{"compound": "crystalline Si3Ge (P-4m2) with 7.5×10²⁰ cm⁻³ of Bi impurities at 2.08% Si-site occupancy", "system": "ordered alloy, periodic array of neutral dopants, site beside 2 Si and 2 Ge, at the undoped r2SCAN lattice, site symmetry mm2", "method": "r2SCAN meta-GGA", "remark": "the same calculation in HSE06 missed its lab check; another form is close in energy, and other methods may prefer it", "relative change in optical effective mass due to spin-orbit coupling for the undoped host with rigid bands at the same electron density [%]": 0.0}
{"compound": "4H-SiC (P63mc) with Sb on 0.781% of the Si sites (3.8×10²⁰ cm⁻³)", "system": "periodic array of neutral dopants, site beside 4 C (hexagonal), at the undoped r2SCAN lattice, site symmetry 3m", "method": "r2SCAN meta-GGA", "remark": "the same calculation in HSE06 missed its lab check; another form is close in energy, and other methods may prefer it", "relative change in optical effective mass due to spin-orbit coupling for the undoped host with rigid bands at the same electron density [%]": 0.0}
{"compound": "MoSe2 (2H polytype, P63/mmc) containing 5.0×10²⁰ V atoms per cm³ on 3.12% of its Mo lattice sites", "system": "neutral impurities arranged periodically in the bulk layered host, at the pure host's r2SCAN+rVV10 lattice constants", "method": "r2SCAN on r2SCAN+rVV10 geometries", "remark": "the same calculation in HSE06 missed its lab check", "relative SOC shift of the hole optical mass in the pristine crystal under equivalent rigid-band hole doping [%]": 0.0}
{"compound": "In2O3:Sb (Ia-3, [Sb] = 9.5×10²⁰ cm⁻³, 3.12% of In sites)", "system": "periodic array of neutral dopants, site beside 6 O, at the undoped r2SCAN lattice, site symmetry -3", "method": "r2SCAN meta-GGA", "remark": "the same calculation in HSE06 missed its lab check; another form is close in energy, and other methods may prefer it", "relative change in optical effective mass due to spin-orbit coupling for the undoped host with rigid bands at the same electron density [%]": 0.0}
{"compound": "GaAs:Cd (F-43m, N_Cd = 6.9×10²⁰ cm⁻³, 3.12% of Ga sites)", "system": "neutral dopants arranged periodically, cell fixed to the undoped r2SCAN cell", "method": "r2SCAN meta-GGA", "remark": "the same calculation in HSE06 missed its lab check", "relative SOC shift of the hole optical mass in the pristine crystal under equivalent rigid-band hole doping [%]": 23}
{"compound": "SiGe:Bi (F-43m, N_Bi = 3.7×10²⁰ cm⁻³, 1.56% of Ge sites)", "system": "ordered alloy, periodically repeated neutral dopants, lattice constants fixed at the undoped r2SCAN values", "method": "r2SCAN meta-GGA", "remark": "the same calculation in HSE06 missed its lab check", "relative change in optical effective mass due to spin-orbit coupling for the undoped host with rigid bands at the same electron density [%]": 0.0}
{"compound": "heavily aluminum-doped 4H-SiC (P6_3mc) with 0.781% silicon-site substitution (3.8×10²⁰ cm⁻³)", "system": "periodic array of neutral dopants, site beside 4 C (hexagonal), at the undoped r2SCAN lattice, site symmetry 3m", "method": "r2SCAN meta-GGA", "remark": "the same calculation in HSE06 missed its lab check; another form is close in energy, and other methods may prefer it", "relative SOC shift of the hole optical mass in the pristine crystal under equivalent rigid-band hole doping [%]": 1}
{"compound": "P-doped Ge (Fd-3m, 8.1×10²⁰ cm⁻³, 1.85 at.% substitutional P)", "system": "periodic array of neutral dopants, at the undoped r2SCAN lattice, conduction band edge taken at L", "method": "r2SCAN meta-GGA", "remark": "the same calculation in HSE06 missed its lab check", "relative change in optical effective mass due to spin-orbit coupling for the undoped host with rigid bands at the same electron density [%]": 0.0}
{"compound": "InP:Cd (F-43m, N_Cd = 3.1×10²⁰ cm⁻³, 1.56% of In sites)", "system": "ordered array of charge-neutral dopants, undoped lattice constants from r2SCAN+rVV10", "method": "r2SCAN meta-GGA", "remark": "the same calculation in HSE06 missed its lab check", "relative SOC shift of the hole optical mass in the pristine crystal under equivalent rigid-band hole doping [%]": 14}
{"compound": "W-site-doped 2H-WS2 (P63/mmc) with an atomic ratio Nb/(W + Nb) of 3.12% (5.7×10²⁰ cm⁻³)", "system": "neutral impurities arranged periodically in the bulk layered host, at the pure host's r2SCAN+rVV10 lattice constants", "method": "r2SCAN on r2SCAN+rVV10 geometries", "remark": "the same calculation in HSE06 missed its lab check", "relative SOC shift of the hole optical mass in the pristine crystal under equivalent rigid-band hole doping [%]": 1}
{"compound": "O-substituted GaN (P63mc, N-site dopant fraction 2.08%, dopant density 9.2×10²⁰ cm⁻³)", "system": "neutral dopants arranged periodically, cell fixed to the undoped r2SCAN cell", "method": "r2SCAN meta-GGA", "remark": "the same calculation in HSE06 missed its lab check", "relative change in optical effective mass due to spin-orbit coupling for the undoped host with rigid bands at the same electron density [%]": 0.0}
{"compound": "P63mc GaN containing 1.2×10²¹ cm⁻³ of Be_Ga substitutional defects (2.78% of Ga sites)", "system": "neutral dopants arranged periodically, cell fixed to the undoped r2SCAN cell", "method": "r2SCAN meta-GGA", "remark": "the same calculation in HSE06 missed its lab check", "relative SOC shift of the hole optical mass in the pristine crystal under equivalent rigid-band hole doping [%]": 0.0}
{"compound": "B-doped Si (Fd-3m, 2.3×10²⁰ cm⁻³, 0.463 at.% substitutional B)", "system": "neutral dopants arranged periodically, cell fixed to the undoped r2SCAN cell", "method": "r2SCAN meta-GGA", "remark": "the same calculation in HSE06 missed its lab check", "relative SOC shift of the hole optical mass in the pristine crystal under equivalent rigid-band hole doping [%]": 5}
{"compound": "P63mc GaN containing 2.7×10²¹ cm⁻³ of Sn_Ga substitutional defects (6.25% of Ga sites)", "system": "neutral dopants arranged periodically, cell fixed to the undoped r2SCAN cell", "method": "r2SCAN meta-GGA", "remark": "the same calculation in HSE06 missed its lab check", "relative change in optical effective mass due to spin-orbit coupling for the undoped host with rigid bands at the same electron density [%]": 0.0}
{"compound": "4H-SiC (P63mc) with P on 0.781% of the Si sites (3.8×10²⁰ cm⁻³)", "system": "periodic array of neutral dopants, site beside 4 C (quasi-cubic), at the undoped r2SCAN lattice, site symmetry 3m", "method": "r2SCAN meta-GGA", "remark": "the same calculation in HSE06 missed its lab check; another form is close in energy, and other methods may prefer it", "relative change in optical effective mass due to spin-orbit coupling for the undoped host with rigid bands at the same electron density [%]": 0.0}
{"compound": "In-doped Ge (Fd-3m, 3.4×10²⁰ cm⁻³, 0.781 at.% substitutional In)", "system": "periodic array of neutral dopants, at the undoped r2SCAN lattice, conduction band edge taken at L", "method": "r2SCAN meta-GGA", "remark": "the same calculation in HSE06 missed its lab check", "relative SOC shift of the hole optical mass in the pristine crystal under equivalent rigid-band hole doping [%]": 18}
{"compound": "β-Ga2O3 (C2/m) with Br on 5.56% of the O sites (3.2×10²¹ cm⁻³)", "system": "periodic array of neutral dopants, site beside 3 Ga (1 of them tetrahedral), at the undoped r2SCAN lattice", "method": "r2SCAN meta-GGA", "remark": "the same calculation in HSE06 missed its lab check; forms that distort the whole host were lower", "relative change in optical effective mass due to spin-orbit coupling for the undoped host with rigid bands at the same electron density [%]": 0.0}
{"compound": "B-doped Ge (Fd-3m, 3.12 at.% substitutional B, 1.4×10²¹ cm⁻³)", "system": "periodic array of neutral dopants, at the undoped r2SCAN lattice, conduction band edge taken at L", "method": "r2SCAN meta-GGA", "remark": "the same calculation in HSE06 missed its lab check", "relative SOC shift of the hole optical mass in the pristine crystal under equivalent rigid-band hole doping [%]": 9}